DFT results

rutile SnO2 in #136, Au on the Sn site, charge 0, spin 1/2, about C2h symmetry, nucleus: O with 2 Sn at 2.01 to 2.02 Å and 1 Au at 2.20 Å, 2.2 Å from the atom with the most spin, mean of 2 alike by hybrid DFT (HSE06) → oxygen-17 hyperfine interaction tensor eigenvalue closest to zero -67.7 MHz, ¹⁷O A-tensor eigenvalue of intermediate magnitude -68.6 MHz, ¹⁷O principal hyperfine coupling constant (largest in magnitude) -174 MHz, core spin-polarisation contribution to A_iso(¹⁷O) 29.2 MHz
α-Al2O3 in R-3c, Mg on Al's site next to Si on Al's site, charge -1, spin 1/2, about C1 symmetry, nucleus: O with 1 Si at 1.74 Å and 3 Al at 1.87 to 2.12 Å, 1.74 Å from the atom with the most spin by hybrid DFT (HSE06) (remark: this charge is never the stable one) → oxygen-17 hyperfine interaction tensor eigenvalue closest to zero -95.2 MHz, ¹⁷O A-tensor eigenvalue of intermediate magnitude -95.8 MHz, ¹⁷O principal hyperfine coupling constant (largest in magnitude) -120 MHz, core spin-polarisation contribution to A_iso(¹⁷O) 4.51 MHz
hexagonal La2O3 in #164, Al on the La site complexed with N on the O site, charge +2, spin 1/2, on the O site with 4 La at a mean 2.39 Å, about C1 symmetry, nucleus: O with 5 La at 2.42 to 2.98 Å, 3.14 Å from the atom with the most spin by hybrid DFT (HSE06) → oxygen-17 hyperfine interaction tensor eigenvalue closest to zero -2.26 MHz, ¹⁷O A-tensor eigenvalue of intermediate magnitude -2.30 MHz, ¹⁷O principal hyperfine coupling constant (largest in magnitude) -13.3 MHz, core spin-polarisation contribution to A_iso(¹⁷O) 3.06 MHz
wurtzite ZnO in P63mc, Ag on Zn's site next to a vacancy of Zn, charge +1, spin 1, about C1 symmetry, nucleus: O with 1 Ag at 1.89 Å and 2 Zn at 1.92 to 1.93 Å, 3.67 Å from the atom with the most spin by hybrid DFT (HSE06) (remark: the ground state is unsure) → oxygen-17 hyperfine interaction tensor eigenvalue closest to zero -1.40 MHz, ¹⁷O A-tensor eigenvalue of intermediate magnitude -10.7 MHz, ¹⁷O principal hyperfine coupling constant (largest in magnitude) 13.4 MHz, core spin-polarisation contribution to A_iso(¹⁷O) -0.89 MHz
monoclinic HfO2 in P21/c, Ti on Hf's site next to Zr on Hf's site, charge -1, spin 1/2, about C1 symmetry, nucleus: O with 2 Hf at 2.00 to 2.09 Å and 1 Ti at 2.05 Å, 2.05 Å from the atom with the most spin by hybrid DFT (HSE06) → oxygen-17 hyperfine interaction tensor eigenvalue closest to zero 0.07 MHz, ¹⁷O A-tensor eigenvalue of intermediate magnitude 6.18 MHz, ¹⁷O principal hyperfine coupling constant (largest in magnitude) 6.88 MHz, core spin-polarisation contribution to A_iso(¹⁷O) 0.32 MHz